Calculated properties

compound, symmetry, system, method, remark, result
BaMgO2, P4/nmm, native magnesium interstitial, HSE06, further charges may be stable, (+2/+1) level relative to the valence band maximum 4.12 eV; (+2/+1) level's depth below the conduction band minimum 0.07 eV; (+1/0) level relative to the valence band maximum 4.17 eV; (+1/0) level's depth below the conduction band minimum 0.02 eV
yttrium orthovanadate, I41/amd, hydrogen at an interstitial site, HSE06, -, (+1/0) level relative to the valence band maximum 3.16 eV; (+1/0) level's depth below the conduction band minimum 1.41 eV
Zn3Se2S, Cc, "selenium vacancy, site 4a at 0.38 0.25 0.63", DD-RSH-CAM, further charges may be stable, (+2/0) level relative to the valence band maximum 1.81 eV; (+2/0) level's depth below the conduction band minimum 1.50 eV
rutile titanium dioxide, -, boron at the titanium position, DD-RSH-CAM, -, (+3/+2) level relative to the valence band maximum 1.29 eV; (+3/+2) level's depth below the conduction band minimum 2.78 eV; (+2/-1) level relative to the valence band maximum 1.34 eV; (+2/-1) level's depth below the conduction band minimum 2.73 eV
ordered Mg0.5Cd0.5Te, Cm, "cadmium-on-tellurium antisite, site 2a at 0.81 0 0.93", r2SCAN+rVV10 with HSE06 band edges, further charges may be stable, (+2/0) level relative to the valence band maximum 1.22 eV; (+2/0) level's depth below the conduction band minimum 1.17 eV; (0/-1) level relative to the valence band maximum 2.13 eV; (0/-1) level's depth below the conduction band minimum 0.26 eV
4H-silicon carbide, -, boron–germanium defect pair (B_Si–Ge_Si), HSE06, -, (0/-1) level relative to the valence band maximum 0.31 eV; (0/-1) level's depth below the conduction band minimum 2.83 eV
ordered In0.25Ga0.75N, P3m1, "magnesium at the gallium position, site 1b at 1/3 2/3 0.26", HSE06, -, (0/-1) level relative to the valence band maximum 0.13 eV; (0/-1) level's depth below the conduction band minimum 1.73 eV
m-zirconia, -, gallium–nitrogen defect pair (Ga_Zr–N_O), r2SCAN, -, (+4/+3) level relative to the valence band maximum 0.18 eV; (+3/+2) level relative to the valence band maximum 0.74 eV; (+2/-2) level relative to the valence band maximum 1.59 eV
Ge(SO3)2, P21/c, "O vacancy, site 4e at 0.28 0.17 0.97", DD-RSH-CAM, -, (-1/-2) level relative to the valence band maximum 5.60 eV; (-1/-2) level's depth below the conduction band minimum 1.67 eV
chalcostibite copper antimony disulfide, -, "antimony-on-sulfur antisite, site 4c at 0.12 0.25 0.32", HSE06, further charges may be stable, (0/-1) level relative to the valence band maximum 0.49 eV; (0/-1) level's depth below the conduction band minimum 1.13 eV
Cu2ZnGeTe3S, Cm, Al on Zn's site, r2SCAN+rVV10 with HSE06 band edges, -, (+1/0) level relative to the valence band maximum 0.47 eV; (+1/0) level's depth below the conduction band minimum 0.02 eV
luzonite-type InGa3P4, P-43m, P vacancy, r2SCAN with HSE06 band edges, -, (-1/-2) level relative to the valence band maximum 1.58 eV; (-1/-2) level's depth below the conduction band minimum 0.47 eV; (-2/-3) level relative to the valence band maximum 1.69 eV; (-2/-3) level's depth below the conduction band minimum 0.35 eV
CdSnF6, R-3, aluminum at the tin position, DD-RSH-CAM, further charges may be stable, (+1/0) level relative to the valence band maximum 3.68 eV; (+1/0) level's depth below the conduction band minimum 6.66 eV; (0/-1) level relative to the valence band maximum 4.22 eV; (0/-1) level's depth below the conduction band minimum 6.12 eV
Ca3AlN3, P21/c, "N vacancy, site 4e at 0.34 0.07 0.68", HSE06, -, (+3/+2) level relative to the valence band maximum 0.41 eV; (+3/+2) level's depth below the conduction band minimum 3.23 eV; (+2/+1) level relative to the valence band maximum 1.20 eV; (+2/+1) level's depth below the conduction band minimum 2.44 eV; (+1/0) level relative to the valence band maximum 3.24 eV; (+1/0) level's depth below the conduction band minimum 0.40 eV
corundum (alumina), -, nickel at an interstitial site, HSE06, -, (0/-2) level relative to the valence band maximum 7.39 eV; (0/-2) level's depth below the conduction band minimum 0.71 eV
barium sulfate, Pnma, "chlorine at the oxygen position, site 4c at 0.19 0.25 0.55", r2SCAN with HSE06 band edges, -, (0/-1) level relative to the valence band maximum 3.76 eV; (0/-1) level's depth below the conduction band minimum 4.36 eV